## indium monophosphide, +2% uniaxial deformation along [111], cell otherwise fixed
GFN1-xTB (tight binding) results
strain energy E$_s$: 3.667 meV per atom
σ$_{uniaxial}$ (tensile > 0): 2.187 GPa

## orthorhombic AlGaNP (Pmm2, orthorhombic), (001) plane strained biaxially by -1%
GGA-PBE results
strain energy E$_s$: 1.889 meV per atom
half-trace of the in-plane stress tensor (compression negative): -1.691 GPa